{"compound": "one Na atom on free-standing pristine monolayer 1T-TiS2", "method": "r2SCAN+rVV10", "remark": "not checked against measurements", "barrier to pass through the sheet from where it lands [eV]": 4.49}
{"compound": "one Cs atom on free-standing graphene with a divacancy", "method": "HSE06+rVV10 on r2SCAN+rVV10 geometries", "remark": "not checked against measurements", "barrier to pass through the sheet from where it lands [eV]": 8.19}
{"compound": "lone lithium atom on a free-standing one-layer 1H-WSe2 membrane with one missing Se atom in the top face", "method": "r2SCAN+rVV10", "remark": "not checked against measurements; the path crosses beside the opening", "barrier to pass through the sheet from where it lands (from above) [eV]": 3.83, "barrier to pass through the sheet from where it lands (from below) [eV]": 3.38}
{"compound": "one Bi atom on free-standing monolayer h-BN with a 21.8° tilt boundary of pentagons and heptagons, with B-B bonds", "method": "HSE06+rVV10 on r2SCAN+rVV10 geometries", "remark": "not checked against measurements; assumes that the spin changes freely", "barrier to pass through the sheet from where it lands (from above) [eV]": 7.83, "barrier to pass through the sheet from where it lands (from below) [eV]": 7.83}
{"compound": "one Cr atom on unsupported monolayer h-BN with a hole formed by removing one N and its three neighbours, its 6 rim atoms each bonded to one H", "method": "rev-vdW-DF2 on r2SCAN+rVV10 geometries", "remark": "not checked against measurements", "barrier to pass through the sheet from where it lands [eV]": 1.06}
{"compound": "one Pt atom on defect-free freestanding single-layer 1T-ZrS2", "method": "RPBE on r2SCAN+rVV10 geometries", "remark": "not checked against measurements; may not be converged", "barrier to pass through the sheet from where it lands [eV]": 2.14}
{"compound": "one Mo atom on free-standing monolayer 1H-MoSe2 with two neighbouring empty Se columns", "method": "HSE06+rVV10 on r2SCAN+rVV10 geometries", "remark": "not checked against measurements; leaving the opening costs more", "barrier to pass through the sheet from where it lands [eV]": 1.05}
{"compound": "Zn single atom on a free-standing 1H-MoS2 monolayer with a single O-for-S substitution in the top S layer", "method": "r2SCAN+rVV10", "remark": "not checked against measurements", "barrier to pass through the sheet from where it lands (from above) [eV]": 5.20, "barrier to pass through the sheet from where it lands (from below) [eV]": 4.99}
{"compound": "lone Sb atom on free-standing defective graphene with a two-atom vacancy", "method": "RPBE on r2SCAN+rVV10 geometries", "remark": "not checked against measurements; leaving the opening costs more", "barrier to pass through the sheet from where it lands [eV]": 1.18}
{"compound": "one Au atom on free-standing monolayer 1H-WS2 with one W vacancy", "method": "RPBE on r2SCAN+rVV10 geometries", "remark": "not checked against measurements; may not be converged; leaving the opening costs more", "barrier to pass through the sheet from where it lands [eV]": 0.29}
{"compound": "Li single atom on a free-standing 1H-WS2 monolayer with a single O-for-S substitution in the top S layer", "method": "rev-vdW-DF2 on r2SCAN+rVV10 geometries", "remark": "not checked against measurements", "barrier to pass through the sheet from where it lands (from above) [eV]": 5.47, "barrier to pass through the sheet from where it lands (from below) [eV]": 5.09}
{"compound": "one Ag atom on unsupported monolayer h-BN with a hole formed by removing one N and its three neighbours, its 6 rim atoms each bonded to one H", "method": "rev-vdW-DF2 on r2SCAN+rVV10 geometries", "remark": "not checked against measurements", "barrier to pass through the sheet from where it lands [eV]": 1.20}
{"compound": "one Ta atom on free-standing 1H-MoS2 single layer with one column of S (upper and lower) substituted by O", "method": "HSE06+rVV10 on r2SCAN+rVV10 geometries", "remark": "not checked against measurements", "barrier to pass through the sheet from where it lands [eV]": 1.38}
{"compound": "one Ga atom on free-standing graphene with a six-atom hole (one ring) whose 6 rim atoms are replaced by N", "method": "rev-vdW-DF2 on r2SCAN+rVV10 geometries", "remark": "not checked against measurements; leaving the opening costs more", "barrier to pass through the sheet from where it lands [eV]": 0.05}
{"compound": "lone Ga atom on a substrate-free pristine 1H-MoTe2 single layer", "method": "rev-vdW-DF2 on r2SCAN+rVV10 geometries", "remark": "not checked against measurements", "barrier to pass through the sheet from where it lands [eV]": 2.24}
{"compound": "single Ni atom on freestanding 1T-SnS2 monolayer with one S vacancy in the top S layer", "method": "RPBE on r2SCAN+rVV10 geometries", "remark": "not checked against measurements", "barrier to pass through the sheet from where it lands (from above) [eV]": 1.46, "barrier to pass through the sheet from where it lands (from below) [eV]": 2.15, "barrier to pass through the sheet from its deepest site [eV]": 2.15}
{"compound": "one Pd atom on a free-standing trigonal-prismatic (1H) MoSe2 monolayer with two adjacent Se top-bottom pairs missing", "method": "r2SCAN+rVV10", "remark": "not checked against measurements; leaving the opening costs more", "barrier to pass through the sheet from where it lands [eV]": 0.26}
{"compound": "lone hafnium atom on a free-standing one-layer 1H-MoSe2 membrane with one missing Se atom in the top face", "method": "RPBE on r2SCAN+rVV10 geometries", "remark": "not checked against measurements; from below, a trap on the path costs more to leave; the highest hop lies on one face, not in the crossing; assumes that the spin changes freely; leaving the opening costs more; this method shows no barrier at that structure", "barrier to pass through the sheet from where it lands (from below) [eV]": -0.05}
{"compound": "one Ni atom on free-standing pristine monolayer GaSe", "method": "rev-vdW-DF2 on r2SCAN+rVV10 geometries", "remark": "not checked against measurements; a trap on the path costs more to leave", "barrier to pass through the sheet from where it lands [eV]": 0.59}
{"compound": "lone In atom on a substrate-free pristine 1H-MoTe2 single layer", "method": "HSE06+rVV10 on r2SCAN+rVV10 geometries", "remark": "not checked against measurements", "barrier to pass through the sheet from where it lands [eV]": 2.58}
{"compound": "single Nb atom on freestanding 1H-phase WSe2 monolayer with two Se vacancies on opposite faces at nearest sites", "method": "HSE06+rVV10 on r2SCAN+rVV10 geometries", "remark": "not checked against measurements; leaving the opening costs more", "barrier to pass through the sheet from where it lands [eV]": 1.97}
{"compound": "lone Zr atom on a substrate-free pristine 1H-MoTe2 single layer", "method": "HSE06+rVV10 on r2SCAN+rVV10 geometries", "remark": "not checked against measurements; the top is a crossing of two electronic states; a trap on the path costs more to leave; assumes that the spin changes freely", "barrier to pass through the sheet from where it lands [eV]": 0.39}
{"compound": "one Ca atom on freestanding single-layer h-BN with an isolated N monovacancy", "method": "rev-vdW-DF2 on r2SCAN+rVV10 geometries", "remark": "not checked against measurements", "barrier to pass through the sheet from where it lands (from above) [eV]": 3.66, "barrier to pass through the sheet from where it lands (from below) [eV]": 3.66}
{"compound": "one Na atom adsorbed on 4% biaxially tensile-strained free-standing monolayer h-BN with a single B vacancy", "method": "rev-vdW-DF2 on r2SCAN+rVV10 geometries", "remark": "not checked against measurements; leaving the opening costs more", "barrier to pass through the sheet from where it lands [eV]": 2.29}
{"compound": "single Mg atom on freestanding InSe monolayer with one Se vacancy in the top Se layer", "method": "RPBE on r2SCAN+rVV10 geometries", "remark": "not checked against measurements; a trap on the path costs more to leave; from below, a trap on the path costs more to leave; leaving the opening costs more", "barrier to pass through the sheet from where it lands (from above) [eV]": 0.71, "barrier to pass through the sheet from where it lands (from below) [eV]": 0.89}
{"compound": "single Mo atom on freestanding GaSe monolayer with one Se vacancy in the top Se layer", "method": "HSE06+rVV10 on r2SCAN+rVV10 geometries", "remark": "not checked against measurements; the top is a crossing of two electronic states; a trap on the path costs more to leave; from below, a trap on the path costs more to leave; leaving the opening costs more", "barrier to pass through the sheet from where it lands (from above) [eV]": 1.90, "barrier to pass through the sheet from where it lands (from below) [eV]": 0.35}
{"compound": "one W atom on free-standing monolayer 1H-MoS2 with a vacancy of one Mo and all its six S neighbours", "method": "rev-vdW-DF2 on r2SCAN+rVV10 geometries", "remark": "not checked against measurements; the empty opening is metastable; a trap on the path costs more to leave; assumes that the spin changes freely; leaving the opening costs more", "barrier to pass through the sheet from where it lands [eV]": 0.36}
{"compound": "single Ti atom on free-standing graphene with a V_C monovacancy, 6% biaxial tensile strain", "method": "rev-vdW-DF2 on r2SCAN+rVV10 geometries", "remark": "not checked against measurements; leaving the opening costs more", "barrier to pass through the sheet from where it lands [eV]": 2.01}
{"compound": "one Ag atom on defect-free freestanding single-layer GaSe", "method": "RPBE on r2SCAN+rVV10 geometries", "remark": "not checked against measurements", "barrier to pass through the sheet from where it lands [eV]": 1.68}
{"compound": "single Au atom on freestanding 1T-ZrS2 monolayer with one S vacancy in the top S layer", "method": "r2SCAN+rVV10", "remark": "not checked against measurements", "barrier to pass through the sheet from where it lands (from above) [eV]": 2.78, "barrier to pass through the sheet from where it lands (from below) [eV]": 0.28}
{"compound": "lone potassium atom on a free-standing one-layer 1H-WSe2 membrane with one missing Se atom in the top face", "method": "rev-vdW-DF2 on r2SCAN+rVV10 geometries", "remark": "not checked against measurements", "barrier to pass through the sheet from where it lands (from above) [eV]": 8.28, "barrier to pass through the sheet from where it lands (from below) [eV]": 7.75}
{"compound": "one Cs atom on free-standing pristine monolayer 1T-HfS2", "method": "HSE06+rVV10 on r2SCAN+rVV10 geometries", "remark": "not checked against measurements; may not be converged", "barrier to pass through the sheet from where it lands [eV]": 8.66}